Simulation summary

[mTASK] Rb2Ca2SbBi in P4mm: theoretical energy gap = 3.28 eV